DFT results

1. CuScO$_3$ (R$\bar{3}$): r2SCAN meta-GGA net magnetization 0.00 Bohr magnetons per atom
2. RhPtAl$_2$ (Fm$\bar{3}$m): r2SCAN meta-GGA net magnetization 0.00 Bohr magnetons per atom
3. Mg$_4$Ni$_2$U$_2$O$_{11}$ (I4/mmm): r2SCAN+U net magnetization 0.00 Bohr magnetons per atom
4. MnCoBe$_4$ (F$\bar{4}$3m): r2SCAN meta-GGA net magnetization 0.70 Bohr magnetons per atom
5. MgZr$_6$Cd (P4/mmm): r2SCAN+rVV10 net magnetization 0.00 Bohr magnetons per atom
6. Co$_8$Al (I4/mmm): r2SCAN meta-GGA net magnetization 1.53 Bohr magnetons per atom
7. Sc2Co3Si (R-3m): r2SCAN meta-GGA net magnetization 0.44 Bohr magnetons per atom
8. K$_2$LiAlSb$_2$ (P$\bar{4}$m2): GGA-PBE net magnetization 0.00 Bohr magnetons per atom
9. Cs2KZn3As3 (P-6m2): r2SCAN+rVV10 net magnetization 0.00 Bohr magnetons per atom
10. Li$_3$Ti$_4$O$_9$ (Amm2): GGA-PBEsol net magnetization 0.00 Bohr magnetons per atom
11. Zn$_3$MnO$_4$ (P3m1): r2SCAN+U+rVV10 net magnetization 0.00 Bohr magnetons per atom
12. RbCaSb (P6$_3$/mmc): r2SCAN+rVV10 net magnetization 0.00 Bohr magnetons per atom
13. CsSnF$_5$ (C2/m): r2SCAN meta-GGA net magnetization 0.00 Bohr magnetons per atom
14. Li$_5$ON (R$\bar{3}$m): r2SCAN meta-GGA net magnetization 0.00 Bohr magnetons per atom
15. Li$_7$Ni$_2$N$_3$ (P6/mmm): r2SCAN meta-GGA net magnetization 0.00 Bohr magnetons per atom
16. CrVO$_2$F (Cc): r2SCAN+rVV10 net magnetization 0.15 Bohr magnetons per atom
17. Li$_2$NiFe$_2$O$_5$ (C2/c): r2SCAN+U net magnetization 0.00 Bohr magnetons per atom
18. KCaI$_3$ (Cmcm): GGA-PBE net magnetization 0.00 Bohr magnetons per atom
19. Ti$_3$Nb$_2$Ge$_3$ (P6$_3$/mcm): r2SCAN meta-GGA net magnetization 0.00 Bohr magnetons per atom
20. Li$_7$AlSi (P3m1): GGA-PBE net magnetization 0.00 Bohr magnetons per atom
21. LaPdHTe (P3m1): GGA-PBE net magnetization 0.00 Bohr magnetons per atom
22. Cs$_4$TiS$_4$ (P$\bar{4}$3m): GGA-PBE net magnetization 0.00 Bohr magnetons per atom
23. CsMoO(P2O7) (P21/c): r2SCAN+U (remark: the magnetic order is undecided) net magnetization 0.08 Bohr magnetons per atom
24. Cu$_3$Ga$_4$AlO$_{12}$ (R3): r2SCAN meta-GGA (remark: the magnetic order is undecided) net magnetization 0.10 Bohr magnetons per atom